Calculations on Mg₂GeO₄ (Fddd, orthorhombic) with PET-OMat-S (machine-learned potential) yield a lowest zone-center optical phonon frequency (negative if imaginary) of -56.19 cm⁻¹.

With HLE16, we obtain for CsKRb2Li4Te4 (I4mm) (+1.5% biaxial strain in the (001) plane) a mean high-frequency relative permittivity of 3.532, an orientationally averaged refractive index in the long-wavelength limit of 1.879 and a linear birefringence (e-ray index minus o-ray index) of -0.077.